Computed values

ZrHf4Co (#123) (ε_[001] = +1.2%, uniaxial) was studied in HSE06 hybrid DFT, where its calculated energy band gap equals 0.0 eV.
ScZrCoSi2 (#12) was studied in DFT (PBEsol), where its calculated energy band gap equals 0.0 eV.
Ca3Ag2Sn2Sb4 (#164) was studied in HSE06 hybrid DFT, where its calculated energy band gap equals 0.0 eV.
Cr2WCo5 (#65) was studied in r2SCAN meta-GGA (remark: doubtful), where its calculated energy band gap equals 0.0 eV.
Within HSE06 hybrid DFT, Mg4Ce2PtCu (#38) is found to have a calculated energy band gap of 0.0 eV.
Within HSE06 hybrid DFT, In2Cu2Hf2Se5S (Pm) (+3% uniaxial strain along [100]) is found to have a calculated energy band gap of 1.0 eV.
CuZnGa2 (#63) (-2% (010) biaxial strain) was studied in HSE06 hybrid DFT, where its calculated energy band gap equals 0.0 eV.
CdO (Pnma) (on the lattice of HgO) was studied in HSE06+D3(BJ), where its calculated energy band gap equals 1.0 eV. In the lab, unstrained CdO (Fm-3m) shows an optical gap of 2.3 eV.
HfTaF6 (#225) (using the HfVF6 cell parameters) was studied in WC (remark: doubtful: a missing or small moment may come from starting with too little spin, or none), where its calculated energy band gap equals 0.0 eV.
pyrochlore-type indium pyrosilicate (shear strain of +3.6% between the [001] and [110] directions) was studied in r2SCAN meta-GGA, where its calculated energy band gap equals 2.7 eV.
Within HSEsol, ScAg5 (#12) is found to have a calculated energy band gap of 0.0 eV.
Within DFT (PBEsol), Zr2FeGaC (#123) (remark: not the ground state) is found to have a calculated energy band gap of 0.0 eV.